Computed values

With PBE0, we obtain for YCuOSe [P4/nmm] a net moment of 0.0 μB per atom.